Simulation summary

With DFT-LDA, we obtain for Hf on the Ti site (HfTi) in Ba2Ti2O5 [P4/mmm] (1/8 substitution) a density of states within about 0.4 eV of the Fermi energy of 0.370 states/eV per atom. With r2SCAN meta-GGA, we obtain for a neutral interstitial He atom (He_i) in Rh2CuSi [P4/mmm] (32-atom host supercell) a density of states within about 0.4 eV of the Fermi energy of 0.371 states/eV per atom.